Computed values

Task: estimate the DD-RSH-CAM with spin-orbit coupling result for α-Ga4GeO8 (#12).
Answer: computed DD-RSH-CAM minimum direct gap minus fundamental gap 0.02 eV

Q: What does DFT (r2SCAN) give for V_Pt^0 in Pt3In5 (#129)?
A: The net magnetic moment of the vacancy supercell relative to the pristine supercell is 0.00 μB.